Computed values

| formula | space group | experiment | method | result |
|---|---|---|---|---|
| antifluorite K2Te | - | - | LDA | Voigt–Reuss–Hill shear modulus 7.48 GPa; polycrystalline Young's modulus (Hill) 19.55 GPa; C11 26.99 GPa; C12 11.78 GPa; C44 7.40 GPa |
| ZnMgGe2O6 | R3, rhombohedral | - | SevenNet-l3i5 (machine-learned potential) | Voigt–Reuss–Hill shear modulus 70.52 GPa; polycrystalline Young's modulus (Hill) 184.6 GPa; C11 316.3 GPa; C12 133.5 GPa; C13 78.54 GPa; C33 254.6 GPa |
| Cd2STe | R3m, rhombohedral | - | Stillinger-Weber (force field) | Voigt–Reuss–Hill shear modulus 26.17 GPa; polycrystalline Young's modulus (Hill) 66.59 GPa; C11 81.96 GPa; C12 30.46 GPa; C13 29.95 GPa; C33 94.61 GPa |
| rock-salt SnSe | Fm-3m | SnSe (Pnma): Poisson's ratio 0.37 (ultrasonic pulse echo); SnSe (α, Pnma): shear modulus 16 GPa, Young's modulus 39 GPa | GGA-PBE | Voigt–Reuss–Hill shear modulus 29.74 GPa; polycrystalline Young's modulus (Hill) 74.22 GPa; C11 124.8 GPa; C12 11.27 GPa; C44 18.70 GPa; Poisson's ratio (Hill) 0.248 |